DFT results

LaRh$_2$As$_2$ (C2/m)
functional: r²SCAN
principal component of the electric field gradient at the lanthanum site: 10.3 ×10²¹ V/m²
La-site field-gradient asymmetry parameter: 0.43
size of the La NMR quadrupolar coupling C$_Q$: 51.1 MHz
max. NQR freq. (La): 10.7 MHz
principal component of the electric field gradient at the rhodium site: 3.37 ×10²¹ V/m²
Rh-site field-gradient asymmetry parameter: 0.88